Simulation summary

Calculations on the reaction Co(C2H5)2* → Co(C2H5)2(g) at the added Co atom (originally bonded to 4 Cl) on (101̄4) surface of CoCl₂ with one extra CoCl₂ unit (1.49 nm² surface cell) with HSE06-D3(BJ)//r²SCAN+rVV10 (remark: not checked against measurements; another spin state is close in energy) yield a desorption energy (E_des) of the etch product of 1.53 eV.

With rev-vdW-DF2, we obtain for a single Al adatom on uncoated RuO₂(110) a minimum adatom–O distance at the TS of the lowest-barrier hop of 1.78 Å, a z_TS − z_top(clean) for the lowest-barrier hop of 1.67 Å, a Bader partial charge at the lowest-barrier hop's transition state of 0.99 e and a Hirshfeld spin moment (absolute value) of the diffusing adatom at the top of the lowest hopping barrier of 0.01 μ_B.

Calculations on the reaction Si-O + NH3 → Si-NH2 + H-O of one molecule with one Si-O bond in vitreous Hf₂Si₂O₅N₂ (at one 1.59 Å bond picked for a low transition state, with the attacked Si bonded to 3 O and 1 N, and the leaving O to 1 Si and 1 Hf at an angle of 132° to the bond, in the product) with r²SCAN+rVV10 (remark: a learned potential made the glass; other bonds change too) yield a separation between the Si under attack and the departing O of 2.79 Å, a Si···N separation of the attacked centre and the guest molecule's N of 1.83 Å, a separation of the migrating hydrogen from the molecule-derived nitrogen of 2.70 Å and an internuclear distance r from the migrating H to the leaving-group O of 0.97 Å.

Calculations on an O atom (bonded to 3 Ga; 2.37 Å from the defect) at interstitial H (charge -1; as H on metal; nearest metals Ga at 1.5 Å, Ga at 2.5 Å, Ga at 2.8 Å, Ga at 3.0 Å and Ga at 3.1 Å) in amorphous gallium zinc oxide with an atomic Ga:Zn ratio of 2:1 with r2SCAN (remark: such values missed their lab check; a learned potential made the glass; usually not the lowest form at this charge) yield a C_Q(¹⁷O) of 5.51 MHz and a quadrupolar asymmetry parameter η_Q of 0.39.

Calculations on I elimination from adsorbed SiH₂I₂ to adsorbed SiH₂I on Si-terminated IrSi(011) (lattice axes b < a < c) carrying 19.1 Ir/nm² (surface cell area 1.57 nm²) with harmonic transition-state theory on optB88-vdW//rev-vdW-DF2 (remark: the same calculation in rev-vdW-DF2 missed its lab check on clean surfaces' barriers; the surface itself rearranges; the saddle is mainly another motion than the bond's breaking) yield a log10 of the reactive uptake coefficient per gas-surface collision at T = 300 °C of 0.0.

With G0W0@ωB97X-D3(BJ)//ωB97X-D3(BJ), we obtain for gaseous 4-ClC6H4NH2 (name: 4-chloroaniline) an electron binding energy of occupied level 1, numbered downward from the highest with degenerate levels taken together of 8.0 eV, an electron binding energy of occupied level 2, numbered downward from the highest with degenerate levels taken together of 9.5 eV, an electron binding energy of occupied level 3, numbered downward from the highest with degenerate levels taken together of 10.8 eV, an electron binding energy of occupied level 4, numbered downward from the highest with degenerate levels taken together of 11.3 eV, an electron binding energy of occupied level 5, numbered downward from the highest with degenerate levels taken together of 12.6 eV and an electron binding energy of occupied level 6, numbered downward from the highest with degenerate levels taken together of 12.6 eV.

With DD-RSH-CAM, we obtain for Zr on Al's site in InAlP2 [P-4m2] (remark: this method missed its lab check on levels) a luminescence band width at 300 K for capture of a hole by the defect with charge 0 of 0.22 eV.

Calculations on a Ga atom (bonded to 1 O at 1.81 Å and 3 N at 1.85 to 2.00 Å; 1.8 Å from the defect's centre; 0.8 Å into the GaN from the interface) at an N dangling bond (backed by three Ga) (charge -1; 0.8 Å into the GaN from the interface) in a stack of SiO₂ on (11̄00)-oriented GaN with HSE06 (remark: one small model of the interface) yield a gallium partial atomic charge (IAO scheme, ground state) of 0.95 e.

Calculations on the SiH₂I–I bond-breaking step SiH₂I₂* → SiH₂I* + I* on Si-terminated NbSi₂(101̄2) with 3.9 N(CH₃)₂ nm⁻² preadsorbed (surface cell area 1.53 nm²) with RPBE//rev-vdW-DF2 (remark: the layer rearranges into a higher form than its reference, and a lower one may exist; only an estimate, as no saddle converged; it binds differently on the clean surface) yield a coverage-induced shift of the transition-state energy from its clean-surface value, both relative to the gas phase of 2.82 eV.

Calculations on HCOOH on hydroxylated β-Ga₂O₃(010) carrying 5.8 on-top and 5.8 bridging OH groups per square nanometre (not dissociated, surface concentration 0.73E14 cm-2) with rev-vdW-DF2//r²SCAN+rVV10 (remark: not checked against measurements; partly dissociated, with a bond stretched by over 18%; at best metastable, as a reacted form is lower in r2SCAN+rVV10) yield an E_ads (negative for stable adsorption) of -1.09 eV.

With PW6B95-D3(BJ)//ωB97X-D3(BJ), we obtain for the intermediate complex on the reactant side of the transition state for the gas-phase insertion CuCl + SiHCl → Cu(SiHCl₂) (singlet spin state) (remark: not checked against measurements) an enthalpy at 298 K with respect to the infinitely separated reactants of -170.4 kJ/mol.

Calculations on a Si atom (bonded to 1 O at 1.66 Å, 1 S at 2.13 Å and 2 Si at 2.29 to 2.31 Å; bonded to the added S; 0.8 Å into the Si from the Si/SiO2 interface at the channel's upper face) at a Si dangling bond (backed by two Si and one O) with added SH (charge 0; at the Si/SiO2 interface at the channel's upper face) in a stack of HfO₂/SiO₂ on a (001)-oriented silicon substrate with PBEsol ΔSCF on HSE06 geometries (remark: atoms' shifts narrowly missed their lab check; one small model of the interface; the frozen core made Si's shifts 12% too large in test molecules) yield a Si 2p binding energy shift with respect to the average in the interior of defect-free silicon of 1.12 eV, an initial-state term of the Si 2p XPS chemical shift, measured from the mean peak position within the Si layer of the defect-free model of 0.64 eV and a final-state contribution to the Si 2p core-level shift relative to the mean line inside defect-free Si of 0.48 eV.

Calculations on loss of cyclopentadienyl from Al(CH₃CH(CH₂)CH₃)2(Cp)* to give Al(CH₃CH(CH₂)CH₃)2* and (Cp)* on the Al termination of Ni₂Al₃(101̄1) with harmonic transition-state theory on optB88-vdW//rev-vdW-DF2 (remark: the same calculation in rev-vdW-DF2 missed its lab check on barriers) yield a 300 °C reverse rate constant per site at unit coverages, log10(k/s⁻¹) of 5.1 and a log10 of the reactive uptake coefficient per gas-surface collision at T = 300 °C of 0.0.

With r²SCAN+rVV10, we obtain for Au(111) + 20.6 Cl/nm² (adsorbed on the bare surface) (0.87 nm² surface cell) (remark: a lower structure may exist; a rebuilt layer, which a real surface needn't reach) a q_Au from Bader analysis before modification, averaged over surface Au that will bond to 1 added Cl of -0.01 e, a final-state mean Bader charge of surface gold bonded to 1 added Cl of 0.13 e, an avg. Au-Au back bond length, surface before modification, intact bonds, surface Au with 1 added Cl of 2.904 Å and an average backbond length to Au after the modification for surface Au bound to 1 of the added Cl (intact backbonds only) of 2.892 Å.

With rev-vdW-DF2, we obtain for CF₂C(O)CHC(CF₃)O loss from adsorbed Cu(CF₂C(O)CHC(CF₃)O) to give Cu* + CF₂C(O)CHC(CF₃)O* on Al/Cu-terminated η2-CuAl(001) (b < c < a setting) (remark: this method puts whole depositions too far uphill) a reaction energy E_rxn, non-interacting separate adsorbates of -0.22 eV.

Calculations on scission of surface-bound RhCl(PF₃)₂ into surface-bound RhCl(PF₃) and PF₃ on Rh(111) predosed with B to 23.5 atoms/nm² (surface cell area 1.57 nm²) with rev-vdW-DF2 (remark: this method missed its lab check on clean surfaces' barriers; the layer has a lower arrangement that the search missed; the barrier may be far too high, as the path may not begin at the reactant's lowest pose; the surface itself rearranges; the search may have missed a lower arrangement of the layer; the clean surface's value is doubtful) yield a coverage-induced shift of the transition-state energy from its clean-surface value, both relative to the gas phase of 0.10 eV.

Calculations on scission of Al(CH₃O)Cl* into AlCl* and CH₃O* on Al-terminated ZrAl₃ (110) in the D0₂₃ (ZrAl3-type) structure with rev-vdW-DF2 (remark: this method missed its lab check) yield an intrinsic activation energy of the surface step, from the adsorbed reactant of 0.66 eV.

With PBEsol on HSE06 geometries, we obtain for a Ti_Hf-Sr_Hf pair in monoclinic hafnium dioxide [P2₁/c, No. 14] (charge -1, spin 1/2, about C1 symmetry, nucleus: Hf with 7 O at 1.98 to 2.31 Å, 2.2 Å from the atom with the most spin) (remark: this charge is never the stable one; the isotropic part lacks core polarization) a ¹⁷⁷Hf Fermi contact hyperfine interaction of -14.5 MHz and a ¹⁷⁷Hf anisotropic hyperfine parameter b (A∥ = a + 2b) of 0.52 MHz.

With optB88-vdW//rev-vdW-DF2, we obtain for *SiH₂CH₃ → *SiHCH₃ + *H over Pt(111) (remark: the same calculation in rev-vdW-DF2 missed its lab check; no saddle was found on the path; a reactant or product has no intact minimum; further bonds break past the saddle; the top lies below the separated reactants or products) an E_a along the proposed path (from the adsorbed reactant) of -0.01 eV.

Calculations on Ru substituting for Sc at the Al₃Sc(111)/Ta-terminated WC-type TaN(0001) coincidence interface (areal solute density 1/0.87 nm⁻², commensurate 1:4 surface cells, θ = 0°, ε(TaN) = -1.6%, -1.6%) with PBEsol (remark: not checked against measurements; an idealized interface, with no sites tried inside the TaN) yield an energy change on moving the solute from a substitutional site in bulk Al₃Sc to the most stable segregation site of -1.00 eV.

With transition-state theory on rev-vdW-DF2//r²SCAN+rVV10, we obtain for the reaction SiH2Cl2 → SiH2Cl* + Cl* (dissociative adsorption) on pristine Re(0001) surface (1.05 nm² surface cell) (remark: r2SCAN+rVV10 missed its lab check on barriers; a lower path may exist) a log10 of the rate constant in s⁻¹ from the adsorbed state at 100 °C of 8.7, a log10 of the rate constant in s⁻¹ from the adsorbed state at 200 °C of 9.6, a log10 of the rate constant in s⁻¹ from the adsorbed state at 300 °C of 10.2 and a log10 of the rate constant in s⁻¹ from the adsorbed state at 400 °C of 10.7.

Calculations on the reaction MoO2I* → MoO2* + I* on Si-terminated Mo5Si3(110) with harmonic transition-state theory on optB88-vdW//rev-vdW-DF2 (remark: the same calculation in rev-vdW-DF2 missed its lab check on barriers; an earlier saddle may be higher; no saddle, and the path may rise further) yield a log10 of the forward rate constant in s⁻¹ at 200 °C of 10.1, a log10 of the forward rate constant in s⁻¹ at 300 °C of 10.6, a log10 of the forward rate constant in s⁻¹ at 400 °C of 11.0 and a 300 °C reverse rate constant per site at unit coverages, log10(k/s⁻¹) of 10.2.

With optB88-vdW//rev-vdW-DF2, we obtain for HCOO adsorbed on the Ir(211) surface with 1.6 preadsorbed Cp ligands per nm² (surface cell area 1.82 nm²) (remark: the same calculation in rev-vdW-DF2 missed its lab check on clean surfaces; the clean surface's cell may differ in width) an E_ads − E_ads(clean surface), positive if weaker of 0.01 eV.

Calculations on the reaction SiH2I2(g) → SiH2I* + I* (dissociative adsorption; the two halves go to facing atoms of two dimer rows) at whichever two nearby dimer atoms give the lowest path (bare Ge and bare Ge) on clean Ge(001) 2×1 (2.56 nm² surface cell) with r²SCAN+rVV10 (remark: this method missed its lab check on barriers; no saddle was found; the barrier from the intact adsorbed state is unknown) yield a ΔE‡ (from the start of the path) of 0.00 eV.